crystal & symmetry & theory & remark & result \\
\hline
ilmenite-type ZnMnO₃ & - & r2SCAN+U+rVV10 & - & formation energy -1.83 eV/atom \\
monoclinic lanthanum molybdenum oxide La₅Mo₂O₁₂ & C2 & r2SCAN+U & - & magnetic moment 0.00 μB/atom \\
tetragonal MnPd₂ intermetallic & I4/mmm & r2SCAN & - & formation energy -0.43 eV/atom \\
trigonal gallium tin sulfide GaSnS₃ & P3̄1m & G0W0 with spin-orbit coupling & - & computed band gap 0.86 eV \\
LaPr3Co8Sb8 & P4/mmm & r2SCAN & - & bulk modulus 100 GPa \\
tetragonal YZr₄Ru₅ intermetallic & P4/mmm & r2SCAN & - & bulk modulus 171 GPa \\
ErFeRu & Imma & r2SCAN+rVV10 & 4f moments left out & magnetic moment 0.90 μB/atom \\
tetragonal ordered Hf₀.₅Ti₀.₅N & P4/mmm & r2SCAN & 99% if the elements aren't told apart & share of the equilibrium shape on its main form of face 67 % \\
monoclinic MgXe₇I₈F₅₆ & C2/m & r2SCAN+rVV10 & - & magnetic moment 0.00 μB/atom \\
orthorhombic AuBi intermetallic & Pmma & r2SCAN+rVV10 & - & density 13.71 g/cm³; energy above competing phases 56 meV/atom; cohesive energy 3.09 eV/atom; states at Fermi level 0.45 per eV per atom \\
YIrGa & Pnma & r2SCAN & - & shear modulus 35 GPa; Young's modulus 96 GPa \\
Sr2AgGe2 & C2/m & r2SCAN & - & bulk modulus 42 GPa \\